DFT results

rhombohedral Ni$_3$Au$_2$Ga$_2$ in R$\bar{3}$m was studied in r2SCAN, where its V$_{zz}$(Ga) equals 6.67 ×10²¹ V/m², its η$_Q$(Ga) equals 0.00, its magnitude of e²qQ/h at the Ga site equals 27.6 MHz and its highest NQR transition frequency for Ga equals 13.8 MHz.
Within r2SCAN+rVV10, trigonal Sr$_2$N in P$\bar{3}$m1 is found to have a number of electrons in occupied 2p states per N atom of 4.8 and a DOS-weighted average of E − E$_F$ over occupied N 2p states of -1.80 eV.
Within r2SCAN, Ca2Sc2Si2O in I4/mmm is found to have a density of electronic states at ε$_F$ of 0.094 per eV per atom.
Within r2SCAN+U, monoclinic MgMnV$_4$O$_{12}$ in C2 is found to have a m(Mn) of 4.10 μB.